First-principles data

We ran r2SCAN + transition-state theory with a kT/h prefactor on a Si dangling bond (Si_2O≡Si•) near the interface of the HfO2/SiO2 stack with Si(001) (model 2) (0.5 Å into the Si from interface 4, the lower (001) face of Si against SiO2, total charge 0, reaction: Si-H → H in one of that atom's back bonds) (remark: one path at one site in one model; the same calculation in HSE06 missed its lab check) and found that its log10(kf/s⁻¹) with zero-point energy correction at 125 °C is -11.0 and its log10(kf/s⁻¹) with zero-point energy correction at 400 °C is -1.0.
When a Si dangling bond (backed by three Si) near the interface of HfO2 on Si(001) (0.6 Å into the Si from interface 1, the upper (001) face of Si against HfO2, total charge -1, reaction: Si-H + H in a bond of the channel → bare Si + H2) is calculated with r2SCAN + transition-state theory with a kT/h prefactor (remark: one path at one site in one model; the same calculation in HSE06 missed its lab check), the log10(kf/s⁻¹) with zero-point energy correction at 125 °C is 4.4 and the log10(kf/s⁻¹) with zero-point energy correction at 400 °C is 8.1.
When a Ge dangling bond back-bonded to three Si atoms near the SiO2/relaxed Si0.75Ge0.25(001) interface (0.5 Å into the Si0.75Ge0.25 from interface 2, total charge 0, reaction: Ge• + H2O → Ge-OH + H) is calculated with LC-ωPBE + transition-state theory with a kT/h prefactor (remark: one path at one site in one model; the released atom ends up bonded, not free; not checked against measurements), the log10(kf/s⁻¹) with zero-point energy correction at 125 °C is -10.5 and the log10(kf/s⁻¹) with zero-point energy correction at 400 °C is -0.7.
When Ge_2O≡Ge dangling bond near the Ge(001)/GeO2 interface (0.9 Å into the Ge from interface 1, total charge 0, reaction: Ge-H + NH3 → Ge-NH2 + H2) is calculated with HISS + transition-state theory with a kT/h prefactor (remark: one path at one site in one model; the bonds that change differ from those named; an end point may not be fully relaxed; may include a change elsewhere in the stack; more than one step, with one saddle converged; the path dips below its start; not checked against measurements), the log10(kf/s⁻¹) with zero-point energy correction at 125 °C is -5.5 and the log10(kf/s⁻¹) with zero-point energy correction at 400 °C is 2.2.